Compound  System  Functional  Remark  NQCC C_Q for Ga-71 [MHz]  η (EFG)
amorphous InGaZnO4  Ga atom (bonded to 4 O; 3.55 Å from the defect) at an O vacancy (charge +2; the missing O was bonded to 2 In and 1 Zn; nearest metals Zn at 2.0 Å, In at 2.1 Å, In at 2.3 Å, Zn at 2.7 Å and Zn at 3.1 Å)  r²SCAN  such values missed their lab check; a learned potential made the glass  10.1  0.55